Simulation summary

Within transition-state theory on r²SCAN+rVV10, the reaction C3H8ClSi* + H2O → SiMe3Cl + OH* at a full inhibitor layer of chlorotrimethylsilane (bound by SiMe3Cl → SiC3H8Cl* + ½ H2; 2.5 per nm²) on clean ruthenium (0001) surface (1.57 nm² cell, gas at 10 Pa) (remark: this method missed its lab check on layers' densities and losses; a barrierless path may exist; a higher saddle may lie on the way; includes a rearrangement of the surface; other bonds change too; some of the layer's molecules broke further as it was packed) is found to have an Arrhenius activation energy of the reaction from the adsorbed state at 250 °C of 0.27 eV, a log10 of the frequency factor for reaction of the adsorbed molecule in s⁻¹ at 250 °C of 12.6 and a log10 of the rate constant from the adsorbed state in s⁻¹ at 250 °C of 9.9.